DFT results

Within r2SCAN+SOC, C24H38N8O8 (P-1) is found to have a band gap E_g including spin-orbit coupling (r2SCAN) of 2.65 eV.
LuRaF₅ (No. 15) was studied in r2SCAN+SOC, where its band gap E_g including spin-orbit coupling (r2SCAN) equals 6.76 eV.
PdAgCl₃ (No. 12) was studied in r2SCAN+SOC, where its band gap E_g including spin-orbit coupling (r2SCAN) equals 0.81 eV.
Within r2SCAN+SOC, C11H20N2O2 (Pc) is found to have a band gap E_g including spin-orbit coupling (r2SCAN) of 4.92 eV.
Within r2SCAN+SOC, CuAsS2 (R-3) is found to have a band gap E_g including spin-orbit coupling (r2SCAN) of 1.08 eV.
CsPO₂F₂ (No. 62) was studied in r2SCAN+SOC, where its band gap E_g including spin-orbit coupling (r2SCAN) equals 6.16 eV.
RbLuMgS3 (Cmcm) was studied in r2SCAN+SOC, where its band gap E_g including spin-orbit coupling (r2SCAN) equals 3.31 eV.
Ca₃SeS₂ (No. 164) was studied in r2SCAN+SOC, where its band gap E_g including spin-orbit coupling (r2SCAN) equals 2.47 eV.
Within r2SCAN+SOC, TcHgO₄Cl (No. 12) is found to have a band gap E_g including spin-orbit coupling (r2SCAN) of 2.80 eV.
Sr2InIO6 (C2/m) was studied in r2SCAN+SOC, where its band gap E_g including spin-orbit coupling (r2SCAN) equals 1.36 eV.
BiAsO4 (P21/c) was studied in r2SCAN+SOC, where its band gap E_g including spin-orbit coupling (r2SCAN) equals 3.47 eV.
Within r2SCAN+SOC, BaCs₃Ge₂Cl₉ (No. 164) is found to have a band gap E_g including spin-orbit coupling (r2SCAN) of 2.71 eV.